Simulation summary

formula; symmetry; system; theory; remark; result
GeBiSbTe4; -; 2D form; DFT (PBE); doubtful; IP 5.00 eV
ilmenite-type MnNiO3 (0001) surface; -; 4.6 Å film; DFT (PBE); "not the ground state; doubtful"; IP 5.35 eV
orthorhombic TaMo; Cmmm, orthorhombic; Nb at the Mo position, 25% Nb; DFT (PBEsol); -; density of states within about 0.4 eV of the Fermi energy 0.862 states/eV per atom
hexagonal MoPBr; P63mc, hexagonal; 2D form, 1 layer; r²SCAN+D3(BJ)-ATM; -; formation energy from the elements -0.21 eV/atom
trigonal Zn2SeTe; P3m1, trigonal; Br at the Te position, 1 in 9; DFT (PBEsol); -; "lattice parameter along the a axis 4.149 Å; c 6.775 Å; average of the 4 shortest interatomic distances from the doping site 2.700 Å; ΔV/V (per-atom volumes) 0.553 %"
orthorhombic Cd5ZnP2BiAs; Amm2, orthorhombic; -; PBE+D3; -; density of states within about 0.4 eV of the Fermi energy 0.120 states/eV per atom
pyrite-type PdSe2 (010) surface; -; 9.5 Å film; DFT (r2SCAN); -; surface formation energy 0.26 J m⁻²
monoclinic Ge2STe (010) surface; Cm, monoclinic; 12.1 Å film; hybrid DFT (HSE06); -; calculated band-gap energy 1.38 eV
rhombohedral PbBrI; R3m, rhombohedral; 2D form, 1 layer; r²SCAN+rVV10; -; cleavage energy 0.17 J m⁻²
NiAs-type NiBi; P63/mmc; (11-20) surface, 4.1 Å film; DFT (PBEsol); -; surface formation energy 0.71 J m⁻²
orthorhombic VW2Si6 (110) surface; Immm, orthorhombic; 8.8 Å film; DFT (r2SCAN); -; density of states within about 0.2 eV of the Fermi energy 0.514 states/eV per atom
Pd; Fm-3m; (111) surface, 4.5 Å film; PW91; doubtful; density of states within about 0.2 eV of the Fermi energy 2.252 states/eV per atom